DFT results

* Ti2NbCo2Al3 (Pmm2, no. 25): DFT (r2SCAN) density of states within about 0.4 eV of the Fermi level 0.665 states/eV per atom, spin polarisation near the Fermi level 20.28 %, largest spin moment on one atom 1.275 μB
* triclinic BiTaO4, Gd-on-Ta substitution (site 1 of 2), 1 in 4: DFT (PBEsol) net spin moment of the cell 7 μB, largest spin moment on one atom 6.811 μB